[LDA] In3GaPAs3 [R3m], neutral As-on-Ga antisite, 32-atom cell: maximum local spin moment = 0.000 μB
[HSE06] Mn2P2As3Cl3 [P31m]: maximum local spin moment = 4.345 μB